Simulation summary

| crystal | system | theory | remark | result |
|---|---|---|---|---|
| GaAs (F-43m) with Hg on 3.12% of the Ga sites (6.9×10²⁰ cm⁻³) | periodic array of neutral dopants, at the undoped r2SCAN lattice | r2SCAN | - | direction-averaged linear strain of the lattice at zero stress 0.221 %; lattice strain Δa/a0 normalised by the number of dopant atoms per unit volume 3.22 Å^3 |
| ZnSe (space group F-43m) doped with 6.9×10²⁰ cm⁻³ Cu occupying 3.12% of the Zn sublattice | periodic array of neutral dopants, at the undoped r2SCAN lattice | r2SCAN | not checked against measurements | direction-averaged linear strain of the lattice at zero stress -0.118 %; lattice strain Δa/a0 normalised by the number of dopant atoms per unit volume -1.72 Å^3; computed lattice-strain component of ΔEg upon doping 0.015 eV |
| InSb (F-43m) with As on 3.12% of the Sb sites (4.5×10²⁰ cm⁻³) | periodic array of neutral dopants, at the undoped r2SCAN+rVV10 lattice | r2SCAN | not checked against measurements | direction-averaged linear strain of the lattice at zero stress -0.207 %; lattice strain Δa/a0 normalised by the number of dopant atoms per unit volume -4.60 Å^3; computed lattice-strain component of ΔEg upon doping 0.038 eV |
| S-substituted cubic BN (F-43m) ([S] = 2.7×10²¹ cm⁻³, 3.12% of N sites) | periodic array of neutral dopants, at the undoped r2SCAN lattice | r2SCAN | not checked against measurements | direction-averaged linear strain of the lattice at zero stress 0.876 %; lattice strain Δa/a0 normalised by the number of dopant atoms per unit volume 3.30 Å^3; computed lattice-strain component of ΔEg upon doping -0.034 eV |